Calculated properties

- Ba₂TiSnO₆ [Pmm2], under uniaxial strain of +1.5% in the [001] direction: DFT-PBE computed smallest direct gap 2.287 eV
- La₃ScN [Pm3̄m]: MACE-MPA-0 (machine-learned potential) (remark: without LO-TO splitting) highest zone-center phonon frequency 187 cm⁻¹